First-principles data

With HSE06-D3(BJ)//r2SCAN+rVV10 with a ωB97M-V cluster correction, we obtain for the reaction O-H* + SiH2Me2 → O-SiHMe2* + H2 (first ligand exchange) on α-cristobalite SiO₂(101) with a single-silanol density of 4.9 nm⁻² (1.63 nm² cell) (remark: r2SCAN+rVV10 missed its lab check on barriers) an Ea (from the adsorbed state) of 1.72 eV, an ETS relative to the separated reactants of 1.31 eV, an E(TS) − E(adsorbed products) of 2.65 eV and a largest energy rise from any state to any later state along the reaction coordinate, including product desorption of 1.72 eV.
Calculations on the reaction N-H* + YCp3 → N-Y(C5H5)2* + CpH (first ligand exchange) on β-Si₃N₄(0001) functionalized with 6.0 NH₂ and 6.0 NH per square nanometer (1.50 nm² cell) with r2SCAN+rVV10 (remark: this method missed its lab check on barriers) yield an Ea (from the adsorbed state) of 1.72 eV, an ETS relative to the separated reactants of 0.63 eV, an E(TS) − E(adsorbed products) of 0.65 eV and a largest energy rise from any state to any later state along the reaction coordinate, including product desorption of 1.75 eV.
Calculations on the etch step (*Si)(*SiH)Si(OH)2 + H2O(g) → (*SiH)Si(OH)3 + *SiH (H2O breaking the Si-Si back bond; once the site has reacted with 1 H2O) on Si(110), with one H on each top Si atom (1.25 nm² cell) with HSE06-D3(BJ)//r2SCAN+rVV10 with a CCSD(T) cluster correction (remark: r2SCAN+rVV10 missed its lab check on barriers) yield an energy barrier from the adsorbed reactants to the transition state of 1.23 eV, a barrier height relative to the separated reactants of 0.79 eV, an activation energy of the reverse reaction of 2.32 eV and an overall activation energy (maximum energy increase from any state to any subsequent state) of 1.23 eV.